When NbSi2 (P6222) (C40 structure, in shear on (0001) along [01-10], other stresses relaxed) is calculated with r²SCAN, the true shear stress at a shear strain of 19.7% is 22.9 GPa, the true shear stress at a shear strain of 20.4% is 23.0 GPa, the true shear stress at a shear strain of 21% is 23.0 GPa, the true shear stress at a shear strain of 21.4% is 22.4 GPa, the true shear stress at a shear strain of 21.9% is 21.9 GPa and the true shear stress at a shear strain of 22.8% is 20.3 GPa.
When the (Al_Ge + N_O) complex in α-quartz germanium dioxide (P3121) (charge +1, spin 1/2, about C1 symmetry, nucleus: N with 1 O at 1.33 Å, 1 Ge at 1.92 Å and 1 Al at 1.94 Å, part of the defect and with the most spin) is calculated with r²SCAN on HSE06 geometries (remark: in a test radical the isotropic part was over 25% off the all-electron value), the isotropic hyperfine parameter A_iso of ¹⁴N is 56.9 MHz and the ¹⁴N anisotropic hyperfine constant b (A∥ = a + 2b) is 35.6 MHz.
When an O atom (bonded to S, and to Hf of the surface) of intact adsorbed SOCl2 on amorphous HfO2 bearing 6.7 OH groups per square nanometer (coverage 0.84 × 10¹⁴ cm⁻²) is calculated with r²SCAN on r²SCAN+rVV10 geometries (remark: one small patch, and a learned potential made the glass; at best metastable, as a reacted form is lower), the ground-state QTAIM charge of O is -1.22 e, the Bader charge on O in the core-hole state, including the charge of the hole is -0.74 e and the ΔN_Bader of the adsorbate (core-hole state minus ground state, overestimates charge transfer) is 0.29.
When CH2CNCCH2 on the mixed cobalt/silicon-terminated CoSi2 (110) surface is calculated with rev-vdW-DF2, the q_ads (Bader) is -2.08 e, the work function shift on adsorption at 1 adsorbate per 1.21 nm² is -0.40 eV and the highest harmonic vibrational frequency of the adsorbate is 3120 cm-1.
When SF6 adsorbed on a free monolayer of h-BN (coverage 0.74 per nm², intact) is calculated with r²SCAN+rVV10, the adsorbate net charge from Bader analysis is -0.02 e and the adsorption-induced change in vacuum level, ΔE_vac is -0.03 eV.
When Pd_Mg in rock-salt magnesium oxide (total magnetic moment 1 μB for q = -1 and 0 μB for q = -2) is calculated with HISS, the ΔQ in the one-dimensional configuration coordinate diagram (-1/-2) is 2.60 amu^½ Å and the ΔR_max between charge states -1 and -2 is 0.19 angstrom.
When Se on P's site in zinc-blende InP (F-43m) (charge +1) is calculated with r²SCAN (remark: such values missed their lab check, which had only other elements; one k-point can split like atoms by about 0.3 eV), the initial-state chemical shift of the In 3d binding energy with respect to the defect-free host, averaged over 4 atoms located 2.7 Å from the center of the defect is 0.58 eV and the initial-state chemical shift of the P 2p binding energy with respect to the defect-free host, averaged over 11 atoms located 4.2 Å from the center of the defect is 0.28 eV.
We ran r²SCAN ΔSCF on r²SCAN+rVV10 geometries on a surface Si atom (bonded to 3 N; 0.2 Å below the adsorbate-free surface's top heavy atom) beside reacted BCl3 (split into BCl2 (on N) and Cl (on Si)) on clean β-Si3N4(10-10) surface (coverage 0.76 × 10¹⁴ cm⁻²) (remark: its lab check passed, but had no case like this; other products may be lower) and found that its Si 2p3/2 binding energy (referenced to the vacuum level of the adsorbate-free surface, calibrated to one measured line) is 108.37 eV, its XPS chemical shift of Si 2p3/2 from the substrate component is 0.98 eV, its Si 2p3/2 core-level shift excluding final-state screening, relative to the same line of the substrate is 1.00 eV and its relaxation contribution to the Si 2p3/2 chemical shift with respect to the substrate peak is -0.02 eV.